DFT results

formula; space group; system; functional; result
cubic indium mononitride; -; (110) facet, 7.1 Å thick film; PBEsol; VBM depth below vacuum 5.3 eV
NbMn; Cmmm; (010) surface, 9.0 Å film; PBE; "D(E) averaged from about 0.2 eV below to about 0.2 eV above EF 1.079 states/eV per atom; spin polarization P close to the Fermi level -0.93 %; largest on-site spin moment 1.969 Bohr magnetons"
Ti₃AlC; No. 221; La atom occupying a Ti lattice site, substitution level 1/24; PET-OMat-S (machine-learned potential); energy of substitution 3.2 eV
Cd₂SSe; No. 156; (11-20) facet, 6.3 Å thick film; PBEsol; γ_surf 0.4 J m-2